Computed values

tetragonal americium oxychloride (AmOCl) (P4/nmm), (100) surface, t$_{film}$ = 9.9 Å; PBEsol+SOC (remark: doubtful); work function Φ 3.78 eV
AlSCl (P21/m), neutral H interstitial, 48-atom cell; DFT (LDA) (remark: doubtful); net μ$_{spin}$ per cell 0.001 Bohr magnetons; maximum site-projected spin moment 0.000 Bohr magnetons
In4Ga2As3Sb3 (Pm), neutral As vacancy (site 3 of 3), 24-atom cell, from the pure elements; GAM (remark: doubtful: it includes the strain energy of another functional's geometry); defect formation enthalpy ΔH$_{f}$ 1.72 eV
MgYPt4Al2, (11-20) film, about 9 Å thick (on the ordered crystal's own axes); HISS; work function Φ 4.42 eV